Relaxed structures from a DFT study of interstitial C near the interface of nitrided SiO2 on 4H-SiC(11-20)

They can include metastable forms and reference structures, such as a clean host or a free molecule. Learned potentials proposed many of the starting structures, and made any amorphous part.

A periodic cell (C69H4N12O60Si107, charge -2), relaxed in r2SCAN:
252
Lattice="10.6618 0 0 0 10.0772 0 0.2082 1.0451 27.3764" pbc="T T T"
C 2.714 2.133 0.535
Si 2.623 0.174 0.581
Si 0.937 2.885 0.623
Si 8 0.402 0.723
Si 9.939 5.386 0.675
Si 0.909 7.844 0.738
Si 6.175 7.816 0.695
C 6.29 9.69 0.679
Si 6.259 2.854 0.776
N 0.866 4.647 0.821
Si 4.578 5.287 0.752
N 4.596 7.043 0.827
N 0.989 9.611 0.811
N 7.846 2.152 0.886
N 6.205 4.607 0.869
N 9.981 7.141 0.858
Si 0.063 0.246 2.148
C 0.032 2.132 2.106
C 8.923 4.668 2.101
C 7.173 7.171 2.124
C 3.61 9.66 2.087
C 8.95 9.702 2.133
Si 5.368 0.261 2.191
C 5.343 2.147 2.23
Si 3.577 2.753 2.19
Si 8.905 2.78 2.166
C 3.577 4.647 2.185
Si 1.81 5.274 2.186
Si 7.152 5.285 2.187
C 1.855 7.157 2.164
Si 3.633 7.75 2.156
Si 8.94 7.799 2.151
Si 2.709 0.234 3.676
Si 8.071 0.246 3.731
C 2.686 2.118 3.692
C 8.068 2.152 3.738
Si 0.92 2.76 3.708
C 0.933 4.644 3.724
C 6.287 4.666 3.739
Si 9.821 5.285 3.714
C 4.501 7.179 3.697
C 9.784 7.185 3.692
Si 0.884 7.801 3.684
Si 6.281 7.796 3.739
C 0.926 9.695 3.698
C 6.289 9.686 3.708
Si 6.27 2.77 3.763
Si 4.485 5.27 3.759
Si 3.456 7.83 5.128
C 1.702 7.177 5.169
C 3.607 9.707 5.206
Si 0.078 0.235 5.273
Si 5.404 0.221 5.262
C 0.066 2.134 5.262
C 5.392 2.115 5.275
Si 3.611 2.745 5.256
Si 8.956 2.769 5.285
C 3.619 4.603 5.256
C 8.952 4.656 5.261
Si 1.856 5.292 5.274
Si 7.163 5.279 5.295
C 7.202 7.179 5.26
Si 8.969 7.794 5.273
C 8.964 9.687 5.262
C 3.756 7.042 6.631
C 2.735 2.117 6.807
C 8.081 2.138 6.823
Si 0.97 2.764 6.809
Si 6.289 2.757 6.81
C 6.289 4.619 6.8
C 0.963 4.653 6.815
Si 9.85 5.285 6.817
C 9.859 7.178 6.821
Si 0.996 7.777 6.823
C 0.966 9.675 6.816
C 6.328 9.707 6.799
Si 2.743 10.288 6.803
Si 8.093 10.333 6.815
Si 4.467 5.338 6.879
Si 6.496 7.832 6.897
C 5.043 7.048 7.411
C 5.398 2.121 8.346
Si 7.165 5.303 8.336
C 3.627 9.667 8.348
Si 5.4 10.291 8.338
C 0.08 2.132 8.356
Si 3.618 2.753 8.36
Si 8.963 2.763 8.362
C 3.598 4.617 8.396
C 8.956 4.643 8.359
Si 1.848 5.293 8.364
C 1.786 7.169 8.441
C 7.339 7.182 8.438
Si 3.63 7.755 8.366
Si 9.042 7.797 8.402
C 8.984 9.692 8.364
Si 0.092 10.315 8.368
C 2.727 2.113 9.917
C 8.056 2.131 9.907
Si 0.953 2.749 9.903
Si 6.275 2.766 9.874
C 0.947 4.63 9.912
C 6.281 4.656 9.892
Si 4.502 5.3 9.895
Si 9.839 5.272 9.903
Si 0.961 7.785 9.948
Si 6.275 7.78 9.878
C 0.962 9.68 9.941
C 6.29 9.677 9.882
Si 2.745 10.292 9.9
Si 8.068 10.309 9.893
C 4.49 7.173 10.029
C 9.871 7.164 9.956
C 5.394 2.142 11.423
C 10.711 2.123 11.449
Si 3.602 2.759 11.45
Si 1.845 5.261 11.435
Si 7.15 5.288 11.429
C 7.171 7.181 11.448
Si 8.956 7.791 11.444
Si 5.406 10.313 11.405
Si 8.927 2.744 11.455
C 3.627 4.645 11.457
C 8.925 4.636 11.455
C 1.859 7.168 11.474
Si 3.635 7.79 11.515
C 3.618 9.691 11.48
C 8.946 9.687 11.453
Si 10.725 10.304 11.475
C 2.667 2.137 13.049
C 8.022 2.12 13.045
Si 0.894 2.718 13.01
Si 6.254 2.767 12.973
C 0.933 4.62 12.993
C 6.268 4.655 13.026
Si 4.48 5.285 13.009
Si 9.846 5.278 12.959
C 9.887 7.165 12.988
Si 0.996 7.779 13.001
Si 6.316 7.788 12.995
C 6.296 9.687 12.965
Si 2.709 10.332 13.01
Si 8.072 10.292 13.008
C 4.556 7.165 13.095
C 0.953 9.67 13.094
N 10.577 2.001 14.337
N 5.228 2.139 14.265
N 3.492 4.618 14.341
N 2.003 7.103 14.293
N 7.323 7.135 14.311
Si 1.881 5.362 14.423
N 9.007 9.575 14.366
Si 5.343 10.452 14.367
Si 8.99 2.757 14.532
Si 3.643 2.867 14.462
Si 7.242 5.375 14.461
Si 3.581 7.819 14.521
Si 8.936 7.809 14.452
C 3.647 9.687 14.503
C 8.996 4.66 14.555
Si 10.596 10.326 14.555
H 3.142 10.062 15.403
O 6.326 10.107 15.601
H 8.414 2.266 15.807
O 6.467 4.925 15.82
O 0.916 5.136 15.751
O 9.638 7.101 15.778
Si 9.977 5.488 15.913
O 3.156 2.512 16.008
O 4.146 7.345 15.982
O 0.434 9.898 16.091
O 4.161 4.687 17.154
Si 5.746 5.051 17.232
Si 6.407 10.016 17.172
Si 3.346 3.318 17.407
O 9.542 5.037 17.42
Si 4.654 7.6 17.479
O 7.8 9.347 17.584
O 5.174 9.116 17.697
Si 0.534 9.967 17.71
O 6.437 1.41 17.795
O 5.854 6.559 17.794
O 0.402 1.436 18.147
O 1.914 3.578 18.09
O 6.413 4.001 18.264
O 1.958 9.414 18.254
O 4.229 2.497 18.509
O 3.469 7.34 18.553
O 10.094 9.145 18.593
Si 5.836 2.565 18.715
Si 0.965 2.658 19.017
Si 9.887 5.018 18.989
Si 8.535 9.278 19.009
O 0.438 6.056 19.316
Si 2.742 8.529 19.361
O 10.351 3.541 19.468
O 7.89 8.013 19.783
O 8.632 5.481 19.918
O 8.264 10.576 19.955
O 3.899 9.395 20.081
O 6.305 2.331 20.231
O 1.851 2.147 20.268
O 1.774 7.933 20.519
Si 0.656 6.8 20.742
Si 8.431 6.86 20.764
Si 7.206 1.205 20.965
O 9.893 7.41 21.232
Si 4.551 9.801 21.495
O 6.139 10.155 21.464
Si 2.352 1.845 21.758
O 3.751 1.058 21.912
O 1.036 5.72 21.894
O 7.453 6.628 22.018
O 8.063 1.965 22.114
O 1.159 0.99 22.453
O 4.302 8.569 22.509
O 2.625 3.193 22.615
O 9.694 4.112 22.636
O 7.009 4.221 22.919
Si 8.333 3.281 23.032
Si 0.182 5.162 23.161
Si 6.835 5.797 23.282
O 5.295 6.3 23.534
Si 4.93 7.877 23.829
O 10.161 6.372 23.951
O 6.382 8.53 24.036
Si 1.013 10.851 24.053
Si 2.313 3.405 24.193
O 1.21 4.569 24.246
O 10.125 10.724 24.416
O 1.919 9.601 24.475
O 8.586 2.795 24.559
O 7.683 5.986 24.652
O 1.628 2.074 24.797
O 8.876 8.266 25.007
O 7.553 10.53 24.96
O 3.612 3.737 25.066
Si 9.089 6.668 25.108
O 3.986 8.218 25.102
Si 8.885 1.334 25.184
Si 7.422 8.944 25.178
Si 2.834 9.179 25.748
Si 4.041 3.989 26.612
O 9.53 6.124 26.556
O 6.909 8.411 26.598
O 3.377 10.498 26.574
O 1.841 8.379 26.734
O 9.15 1.306 26.761
O 5.595 3.471 26.81
H 0.409 3.616 26.757
O 4.113 5.619 26.804
H 5.956 11.092 27.172

A periodic cell (C69H4N12O60Si107, charge -2), relaxed in r2SCAN:
252
Lattice="10.6618 0 0 0 10.0772 0 0.2082 1.0451 27.3764" pbc="T T T"
C 2.738 2.136 0.537
Si 2.652 0.176 0.589
Si 0.961 2.887 0.633
Si 8.029 0.403 0.733
Si 9.97 5.39 0.688
Si 6.219 7.816 0.708
C 6.321 9.69 0.688
Si 6.283 2.855 0.777
N 0.895 4.65 0.837
Si 4.609 5.291 0.766
Si 0.95 7.846 0.773
N 1.02 9.611 0.83
N 7.87 2.154 0.893
N 6.235 4.609 0.876
N 4.641 7.045 0.86
N 10.024 7.142 0.883
C 0.052 2.133 2.116
C 8.953 4.671 2.114
C 7.225 7.172 2.136
C 3.637 9.658 2.094
C 8.979 9.703 2.146
Si 0.09 0.242 2.167
Si 5.391 0.263 2.194
C 5.362 2.148 2.229
Si 3.597 2.759 2.188
Si 8.927 2.781 2.173
C 3.605 4.65 2.195
Si 1.84 5.276 2.204
Si 7.182 5.287 2.193
C 1.896 7.157 2.202
Si 3.667 7.748 2.186
Si 8.999 7.801 2.182
Si 8.086 0.248 3.736
Si 2.719 0.25 3.667
C 2.687 2.12 3.669
C 8.081 2.154 3.74
Si 0.934 2.771 3.713
C 0.963 4.659 3.746
C 6.305 4.666 3.738
Si 9.851 5.291 3.732
C 4.526 7.168 3.728
C 9.864 7.189 3.735
Si 6.31 7.788 3.737
C 0.953 9.688 3.719
C 6.305 9.684 3.711
Si 6.286 2.774 3.76
Si 4.508 5.262 3.771
Si 0.99 7.795 3.759
Si 3.601 2.688 5.239
C 3.617 4.536 5.236
Si 3.64 7.92 5.221
C 3.606 9.783 5.189
Si 0.086 0.24 5.276
Si 5.414 0.248 5.257
C 0.075 2.136 5.261
C 5.402 2.123 5.263
Si 8.967 2.774 5.285
C 8.96 4.657 5.26
Si 1.89 5.284 5.312
Si 7.171 5.271 5.293
C 1.886 7.186 5.289
C 7.215 7.171 5.258
Si 8.976 7.794 5.278
C 8.974 9.688 5.264
C 4.595 7.723 6.699
Si 8.109 0.276 6.813
C 2.719 2.097 6.81
C 8.107 2.14 6.82
Si 6.313 2.7 6.812
Si 0.964 2.759 6.818
C 6.316 4.548 6.788
C 0.96 4.647 6.818
Si 9.847 5.282 6.817
C 9.845 7.173 6.816
Si 0.972 7.789 6.843
Si 6.349 7.93 6.772
C 0.953 9.678 6.824
C 6.357 9.792 6.794
Si 2.733 10.293 6.814
Si 4.46 4.902 6.889
C 4.226 6.483 7.347
Si 1.876 5.277 8.347
Si 7.114 5.294 8.32
C 7.152 7.191 8.322
Si 5.383 10.297 8.341
C 0.063 2.136 8.362
C 5.386 2.103 8.352
Si 3.57 2.631 8.421
Si 8.951 2.776 8.364
C 8.926 4.661 8.35
C 1.781 7.186 8.404
Si 3.601 7.767 8.386
Si 8.937 7.793 8.351
C 3.58 9.714 8.408
C 8.956 9.686 8.361
Si 0.069 10.313 8.375
C 3.535 4.419 8.467
Si 4.476 5.291 9.829
C 8.037 2.137 9.903
Si 0.926 2.762 9.914
Si 6.251 2.766 9.873
C 0.919 4.648 9.901
C 6.258 4.654 9.879
Si 9.81 5.277 9.892
C 9.801 7.168 9.907
Si 0.915 7.794 9.909
Si 6.249 7.793 9.875
C 0.921 9.677 9.947
C 6.272 9.68 9.883
Si 2.695 10.299 9.947
Si 8.046 10.317 9.889
C 2.671 2.082 9.979
C 4.488 7.196 9.984
C 5.366 2.147 11.421
C 8.9 4.64 11.446
C 3.607 4.664 11.441
Si 1.822 5.269 11.421
Si 7.125 5.286 11.415
C 1.826 7.178 11.44
C 7.153 7.18 11.423
Si 8.933 7.796 11.426
C 8.92 9.691 11.449
Si 5.378 10.317 11.404
C 10.681 2.131 11.454
Si 8.901 2.749 11.454
Si 3.574 2.774 11.458
Si 3.615 7.802 11.485
C 3.594 9.691 11.494
Si 10.697 10.311 11.477
Si 9.825 5.282 12.946
C 7.997 2.124 13.042
Si 0.871 2.725 13.011
Si 6.229 2.771 12.968
C 0.911 4.626 12.984
C 6.244 4.66 13.014
Si 4.456 5.289 12.992
C 9.866 7.17 12.967
Si 0.976 7.786 12.981
Si 6.293 7.793 12.972
C 6.273 9.691 12.959
Si 2.687 10.34 13.017
Si 8.048 10.296 13.004
C 2.644 2.145 13.061
C 4.532 7.167 13.063
C 0.931 9.676 13.093
N 10.553 2.006 14.338
N 5.207 2.144 14.263
N 3.473 4.626 14.335
N 1.986 7.107 14.27
N 7.301 7.139 14.286
Si 1.861 5.368 14.41
Si 7.22 5.379 14.446
Si 8.915 7.814 14.433
N 8.986 9.579 14.36
Si 5.325 10.457 14.364
Si 8.967 2.763 14.528
Si 3.624 2.875 14.466
C 8.975 4.666 14.545
Si 3.565 7.82 14.499
C 3.63 9.688 14.505
Si 10.575 10.33 14.554
H 3.13 10.05 15.412
O 6.318 10.12 15.595
O 0.897 5.148 15.74
H 8.388 2.277 15.804
O 6.448 4.931 15.807
O 9.616 7.107 15.76
Si 9.957 5.496 15.901
O 3.145 2.521 16.015
O 4.14 7.335 15.953
O 0.419 9.902 16.089
O 4.149 4.695 17.155
Si 5.735 5.056 17.222
Si 6.389 10.018 17.166
Si 3.334 3.327 17.414
O 9.527 5.051 17.412
Si 4.637 7.599 17.452
O 7.777 9.345 17.589
O 5.148 9.118 17.67
Si 0.525 9.972 17.708
O 6.416 1.408 17.8
O 5.843 6.566 17.779
O 0.394 1.44 18.146
O 1.903 3.585 18.096
O 6.406 4.005 18.251
O 1.949 9.424 18.258
O 4.219 2.511 18.519
O 3.448 7.338 18.521
O 10.081 9.148 18.585
Si 5.827 2.573 18.715
Si 0.95 2.664 19.019
Si 9.874 5.025 18.98
Si 8.525 9.286 19.008
O 0.431 6.054 19.312
Si 2.739 8.524 19.35
O 10.329 3.545 19.457
O 7.886 8.027 19.797
O 8.622 5.492 19.912
O 8.266 10.591 19.948
O 3.909 9.367 20.075
O 6.307 2.346 20.23
O 1.826 2.157 20.279
O 1.776 7.925 20.512
Si 0.657 6.794 20.738
Si 8.432 6.867 20.767
Si 7.207 1.216 20.96
O 9.898 7.408 21.232
Si 4.558 9.797 21.484
O 6.144 10.159 21.452
Si 2.357 1.845 21.757
O 3.757 1.06 21.88
O 1.039 5.714 21.89
O 7.464 6.631 22.029
O 8.061 1.97 22.117
O 1.181 0.978 22.467
O 4.316 8.581 22.52
O 2.642 3.188 22.619
O 9.697 4.112 22.637
O 7.016 4.226 22.934
Si 8.338 3.282 23.038
Si 0.19 5.159 23.161
Si 6.849 5.803 23.295
O 5.311 6.31 23.547
Si 4.949 7.888 23.837
O 10.178 6.37 23.956
O 6.402 8.539 24.042
Si 1.033 10.848 24.068
Si 2.33 3.405 24.197
O 1.217 4.559 24.243
O 10.143 10.734 24.422
O 1.921 9.591 24.506
O 8.597 2.797 24.564
O 7.701 5.991 24.664
O 1.658 2.069 24.807
O 8.898 8.27 25.012
O 7.572 10.533 24.977
O 3.626 3.754 25.07
Si 9.11 6.671 25.117
O 4.009 8.227 25.114
Si 8.904 1.34 25.193
Si 7.444 8.946 25.186
Si 2.857 9.18 25.767
Si 4.063 3.998 26.615
O 9.559 6.137 26.567
O 6.934 8.409 26.605
O 3.403 10.505 26.58
O 9.178 1.311 26.769
O 5.617 3.478 26.81
H 0.431 3.627 26.767
O 4.14 5.627 26.818
O 1.891 8.375 26.776
H 5.988 11.084 27.177

A periodic cell (C69H4N12O60Si107, charge -1, net moment 1 μB), relaxed in r2SCAN:
252
Lattice="10.6618 0 0 0 10.0772 0 0.2082 1.0451 27.3764" pbc="T T T"
C 2.723 2.139 0.55
Si 2.634 0.176 0.587
Si 0.947 2.886 0.63
Si 8.007 0.402 0.725
Si 9.951 5.385 0.678
Si 0.928 7.844 0.749
Si 6.192 7.817 0.71
C 6.298 9.69 0.693
Si 6.265 2.855 0.784
N 0.878 4.648 0.839
Si 4.59 5.291 0.785
N 1.001 9.61 0.827
N 7.851 2.152 0.898
N 6.213 4.606 0.892
N 4.619 7.045 0.892
N 9.999 7.139 0.868
C 0.036 2.13 2.117
C 8.934 4.665 2.113
C 7.191 7.167 2.141
C 3.616 9.666 2.105
C 8.956 9.698 2.142
Si 0.067 0.243 2.153
Si 5.374 0.262 2.199
C 5.347 2.146 2.242
Si 3.586 2.764 2.197
Si 8.909 2.777 2.171
C 3.593 4.657 2.224
Si 1.827 5.275 2.197
Si 7.161 5.282 2.201
C 1.876 7.157 2.186
Si 3.645 7.758 2.198
Si 8.963 7.795 2.158
Si 8.072 0.239 3.733
Si 2.7 0.262 3.667
C 2.684 2.137 3.695
C 8.069 2.144 3.745
Si 0.92 2.763 3.709
C 0.943 4.645 3.734
Si 9.834 5.278 3.717
C 9.835 7.176 3.691
Si 0.922 7.794 3.699
C 0.931 9.693 3.711
C 6.29 9.677 3.722
Si 6.272 2.762 3.771
C 6.287 4.66 3.761
Si 4.498 5.289 3.807
C 4.497 7.195 3.783
Si 6.304 7.786 3.755
C 1.739 7.166 5.222
C 7.297 7.156 5.22
Si 9.015 7.789 5.247
Si 3.449 7.907 5.174
C 3.573 9.768 5.203
Si 0.073 0.238 5.272
Si 5.388 0.207 5.264
C 0.069 2.13 5.266
C 5.39 2.101 5.288
Si 3.597 2.729 5.265
Si 8.957 2.747 5.287
C 3.604 4.601 5.296
C 8.967 4.635 5.262
Si 1.839 5.27 5.282
Si 7.184 5.258 5.296
C 8.967 9.673 5.263
C 2.715 2.13 6.819
C 8.097 2.07 6.827
Si 6.329 2.673 6.822
Si 0.952 2.762 6.815
C 6.404 4.493 6.824
C 0.95 4.649 6.822
Si 4.634 5.08 6.83
Si 9.842 5.272 6.815
C 5.065 6.742 6.84
C 9.845 7.166 6.818
C 3.913 7.534 6.831
Si 6.504 7.726 6.807
Si 0.94 7.784 6.819
C 6.279 9.625 6.81
C 0.952 9.677 6.824
Si 2.716 10.328 6.813
Si 8.077 10.274 6.817
Si 7.182 5.257 8.35
C 0.071 2.129 8.365
C 5.387 2.103 8.353
Si 3.6 2.736 8.373
Si 8.955 2.743 8.365
C 3.602 4.607 8.356
C 8.966 4.63 8.365
Si 1.839 5.274 8.359
C 1.727 7.167 8.42
C 7.295 7.154 8.395
Si 9.014 7.785 8.389
C 8.966 9.671 8.37
C 3.567 9.768 8.416
Si 0.071 10.315 8.376
Si 5.38 10.285 8.353
Si 3.434 7.905 8.482
Si 4.5 5.294 9.85
C 8.047 2.128 9.91
C 2.703 2.153 9.943
Si 0.933 2.763 9.913
Si 6.266 2.757 9.879
C 0.945 4.642 9.908
C 6.273 4.649 9.892
Si 9.834 5.268 9.905
C 4.487 7.196 9.885
C 9.839 7.16 9.946
Si 0.916 7.794 9.945
Si 6.29 7.785 9.855
C 0.939 9.689 9.948
C 6.281 9.673 9.883
Si 8.058 10.308 9.897
Si 2.704 10.357 9.949
C 5.383 2.147 11.423
C 3.63 4.672 11.43
Si 1.84 5.269 11.43
Si 7.144 5.283 11.429
C 1.853 7.177 11.442
C 7.156 7.178 11.423
Si 8.943 7.794 11.441
Si 5.397 10.32 11.41
C 10.698 2.131 11.453
Si 8.915 2.745 11.462
Si 3.596 2.783 11.459
C 8.92 4.638 11.452
Si 3.631 7.804 11.457
C 3.609 9.702 11.476
C 8.931 9.688 11.454
Si 10.707 10.313 11.485
C 8.014 2.125 13.047
C 2.663 2.15 13.049
Si 0.887 2.726 13.015
Si 6.247 2.771 12.977
C 0.93 4.629 12.983
C 6.263 4.66 13.018
Si 4.48 5.294 12.99
Si 9.841 5.283 12.957
C 4.549 7.176 13.028
C 9.882 7.171 12.974
Si 0.992 7.79 12.988
Si 6.312 7.797 12.976
C 6.288 9.693 12.959
Si 2.704 10.342 13.016
Si 8.064 10.298 13.014
C 0.947 9.68 13.091
N 10.571 2.008 14.336
N 5.222 2.145 14.262
N 3.492 4.631 14.318
N 2.007 7.11 14.264
N 7.316 7.14 14.285
Si 1.879 5.372 14.414
Si 8.93 7.817 14.445
N 9.003 9.581 14.361
Si 5.342 10.459 14.371
Si 8.985 2.765 14.538
Si 3.641 2.879 14.467
C 8.993 4.668 14.549
Si 7.237 5.38 14.459
Si 3.585 7.824 14.486
C 3.647 9.69 14.497
Si 10.592 10.332 14.565
H 3.141 10.045 15.405
O 6.342 10.122 15.589
O 0.914 5.153 15.737
H 8.407 2.275 15.809
O 6.461 4.93 15.811
O 9.632 7.109 15.764
Si 9.973 5.497 15.914
O 4.183 7.325 15.919
O 3.146 2.527 16.003
O 0.435 9.901 16.09
O 4.154 4.69 17.14
Si 5.74 5.052 17.228
Si 6.398 10.018 17.166
Si 3.336 3.326 17.413
O 9.536 5.046 17.412
Si 4.643 7.597 17.436
O 5.146 9.119 17.643
O 7.781 9.34 17.588
Si 0.53 9.976 17.716
O 6.418 1.41 17.789
O 5.844 6.565 17.776
O 0.39 1.446 18.137
O 1.902 3.584 18.087
O 6.407 4.001 18.255
O 1.956 9.438 18.265
O 4.22 2.506 18.511
O 3.433 7.339 18.479
O 10.084 9.148 18.582
Si 5.828 2.568 18.717
Si 0.949 2.665 19.017
Si 9.875 5.023 18.987
Si 8.527 9.282 19.011
O 0.432 6.053 19.31
Si 2.745 8.517 19.342
O 10.329 3.543 19.458
O 7.886 8.023 19.794
O 8.62 5.491 19.911
O 8.263 10.588 19.946
O 3.934 9.336 20.064
O 6.302 2.334 20.229
O 1.827 2.158 20.273
O 1.784 7.917 20.502
Si 0.658 6.794 20.737
Si 8.431 6.865 20.769
Si 7.205 1.208 20.964
O 9.898 7.409 21.228
Si 4.558 9.784 21.48
O 6.143 10.151 21.458
Si 2.353 1.841 21.753
O 3.745 1.043 21.861
O 1.035 5.714 21.89
O 7.462 6.628 22.029
O 8.06 1.964 22.117
O 1.168 0.987 22.464
O 4.307 8.576 22.523
O 2.649 3.179 22.622
O 9.69 4.113 22.636
O 7.008 4.22 22.93
Si 8.332 3.279 23.034
Si 0.182 5.159 23.158
Si 6.841 5.796 23.29
O 5.303 6.303 23.546
Si 4.941 7.881 23.835
O 10.17 6.369 23.957
O 6.395 8.53 24.043
Si 1.025 10.851 24.063
Si 2.322 3.403 24.194
O 1.21 4.557 24.239
O 10.138 10.722 24.431
O 1.925 9.598 24.494
O 8.591 2.791 24.562
O 7.69 5.983 24.663
O 1.648 2.07 24.81
O 8.884 8.261 25.036
O 7.562 10.526 24.987
O 3.61 3.757 25.08
Si 9.098 6.661 25.114
O 4.006 8.223 25.12
Si 8.895 1.334 25.19
Si 7.429 8.938 25.191
Si 2.85 9.179 25.756
Si 4.046 4.002 26.62
O 9.542 6.117 26.567
O 6.9 8.407 26.61
O 3.392 10.498 26.591
O 9.162 1.313 26.772
O 5.598 3.479 26.823
H 0.416 3.621 26.767
O 4.117 5.63 26.842
O 1.871 8.375 26.759
H 5.962 11.084 27.184
